DFT results

- Ag₂In₂SnSb [R3m]: r²SCAN elastic constant C33 69.62 GPa, elastic constant C44 10.93 GPa, Poisson's ratio (Hill average) 0.410, longitudinal speed of sound in a polycrystal 3.140 km/s, transverse speed of sound in a polycrystal 1.227 km/s, elastic Debye temperature 141.4 K
- Fe₅Co₂Ni [Cmm2]: PBEsol+DMFT largest lasting moment of a d shell in the paramagnet 1.904 μB, largest instantaneous moment of a d shell 2.402 μB
- Al₂PSb [I4̄2d], -1.6% strain applied along the [100] axis: GGA-PBEsol mean electron effective mass 0.34 m_e
- GeSe₂ (germanium(IV) selenide) [Fdd2], +2.4% equibiaxial strain in (100), other strain components zero: HSE theoretical smallest direct gap 2.627 eV; vs measured: unstrained GeSe2 (P21/c): band gap = 2.5 eV (crystalline)